Compound; System; Method; Remark; Maximum penetration depth of He below the topmost surface atom (negative if above it) [angstrom]; Distance of closest approach between the projectile and any W atom [angstrom]; Maximum W recoil energy in the slab [eV]
bare W(100); one impact of a neutral 8 eV He atom, incident along the normal, on a line that passes 1.27 Å from W at the top and 1.01 Å from W 1.5 Å below the top, slab at 0 K; r²SCAN molecular dynamics; one trajectory, not a mean; -0.01; 1.46; 0.14